* orthorhombic NpIBr3 (space group Pmma): r2SCAN+rVV10 formation energy per atom -1.46 eV/atom
* Mg3ZnV8O16 (space group C2): r2SCAN+U formation energy per atom -2.61 eV/atom
* tetragonal AgIrSc2C (space group P4/mmm): DFT (r2SCAN) formation energy per atom -0.60 eV/atom
* Sr2Ag7Ga (space group P-4m2): DFT (r2SCAN) formation energy per atom -0.16 eV/atom